[r2SCAN+rVV10] 4-atom Pd nanocluster on the (101) face of α-cristobalite SiO2 carrying 2.4 Me3SiO groups/nm² and 2.4 OH groups/nm², energetically best mounded or standing shape (remark: may include a change of the surface itself; an atom lies within the surface): minimum Pd-Pd interatomic distance in the cluster = 2.52 Å, d_min(H_surf) = 2.02 Å, net Bader charge of the cluster = 0.05 e, net spin magnetization of the cluster by Hirshfeld partitioning = 1.9 μB, adhesion energy relative to the free cluster frozen in its supported geometry (positive = bound) = 2.37 eV